Simulation summary

According to HSE06 hybrid DFT, the point defect Ru_Ga in wurtzite gallium(III) nitride (charge 0, spin 1/2, about Cs symmetry, nucleus: Ga with 4 N at 1.93 to 1.96 Å, 6.39 Å from the atom with the most spin, mean of 2 alike) (remark: the isotropic part lacks core polarization) has a ⁶⁹Ga principal hyperfine coupling constant (smallest in magnitude) of 9.91 MHz, a ⁶⁹Ga A-tensor eigenvalue of intermediate magnitude of 10.0 MHz and a ⁶⁹Ga principal hyperfine coupling constant (largest in magnitude) of 11.5 MHz.